At the SevenNet-l3i5 (machine-learned potential) level, RuNiAl3 (space group I4mm) shows an atomic volume of 13 Å^3/atom.